| formula | system | theory | remark | result |
|---|---|---|---|---|
| CH₃C(N)CHO* → CH₃C(N)CO* + H* on Cu(111) | - | harmonic transition-state theory on rev-vdW-DF2 | this method missed its lab check on barriers | log10 of the rate constant of the forward reaction in s⁻¹ at 200 °C 4.1; log10 of the rate constant of the forward reaction in s⁻¹ at 300 °C 5.7; log10 of the rate constant of the forward reaction in s⁻¹ at 400 °C 6.9; log10 of the reverse reaction rate per site in s⁻¹ at unit coverages and 300 °C 9.9 |
| SiH₂Br* → SiHBr* + H* on Mo(110) | - | harmonic transition-state theory on rev-vdW-DF2 | this method missed its lab check on barriers | log10 of the rate constant of the forward reaction in s⁻¹ at 200 °C 12.7; log10 of the rate constant of the forward reaction in s⁻¹ at 300 °C 12.8; log10 of the rate constant of the forward reaction in s⁻¹ at 400 °C 12.9; log10 of the reverse reaction rate per site in s⁻¹ at unit coverages and 300 °C 8.3 |
| chain-C6(ad) → CCCC(ad) + C2(ad) on ruthenium (10-15) | chain-C6: a chain of bare carbon atoms | harmonic transition-state theory on optB88-vdW//rev-vdW-DF2 | the same calculation in rev-vdW-DF2 missed its lab check on barriers | log10 of the rate constant of the forward reaction in s⁻¹ at 200 °C 3.8; log10 of the rate constant of the forward reaction in s⁻¹ at 300 °C 5.5; log10 of the rate constant of the forward reaction in s⁻¹ at 400 °C 6.6; log10 of the reverse reaction rate per site in s⁻¹ at unit coverages and 300 °C -2.0 |
| CHCHCH* → CHCHC* + H* on Rh(211) | - | harmonic transition-state theory on optB88-vdW//rev-vdW-DF2 | the same calculation in rev-vdW-DF2 missed its lab check on barriers | log10 of the rate constant of the forward reaction in s⁻¹ at 200 °C 11.1; log10 of the rate constant of the forward reaction in s⁻¹ at 300 °C 11.5; log10 of the rate constant of the forward reaction in s⁻¹ at 400 °C 11.7; log10 of the reverse reaction rate per site in s⁻¹ at unit coverages and 300 °C 6.3 |
| the reaction CCHC* → CHC* + C* on Ir(211) | - | harmonic transition-state theory on rev-vdW-DF2 | this method missed its lab check on barriers | log10 of the rate constant of the forward reaction in s⁻¹ at 200 °C 0.7; log10 of the rate constant of the forward reaction in s⁻¹ at 300 °C 2.9; log10 of the rate constant of the forward reaction in s⁻¹ at 400 °C 4.5; log10 of the reverse reaction rate per site in s⁻¹ at unit coverages and 300 °C -1.5 |
| the reaction AlHCl* → AlCl* + H* on Al-terminated γ-TiAl(110) | - | harmonic transition-state theory on r²SCAN+rVV10//rev-vdW-DF2 | the same calculation in rev-vdW-DF2 missed its lab check on barriers; no saddle was found on the path; the slab's lower magnetic state isn't used | log10 of the rate constant of the forward reaction in s⁻¹ at 200 °C 12.7; log10 of the rate constant of the forward reaction in s⁻¹ at 300 °C 12.9; log10 of the rate constant of the forward reaction in s⁻¹ at 400 °C 13.1; log10 of the reverse reaction rate per site in s⁻¹ at unit coverages and 300 °C 7.9 |
| the reaction C2H4* → 2 CH2* on Al/Sc-terminated Al3Sc(111) | - | harmonic transition-state theory on optB88-vdW//rev-vdW-DF2 | the same calculation in rev-vdW-DF2 missed its lab check on barriers | log10 of the rate constant of the forward reaction in s⁻¹ at 200 °C 0.5; log10 of the rate constant of the forward reaction in s⁻¹ at 300 °C 2.9; log10 of the rate constant of the forward reaction in s⁻¹ at 400 °C 4.5; log10 of the reverse reaction rate per site in s⁻¹ at unit coverages and 300 °C -3.1; base-10 logarithm of the reactive sticking coefficient at 300 °C -5.6 |
| splitting of surface-bound NiO into adsorbed nickel and oxygen atoms on Ni(111) | - | harmonic transition-state theory on RPBE//rev-vdW-DF2 | the saddle has no imaginary mode on a rigid slab | log10 of the rate constant of the forward reaction in s⁻¹ at 200 °C 11.6; log10 of the rate constant of the forward reaction in s⁻¹ at 300 °C 11.7; log10 of the rate constant of the forward reaction in s⁻¹ at 400 °C 11.8; log10 of the reverse reaction rate per site in s⁻¹ at unit coverages and 300 °C 10.2 |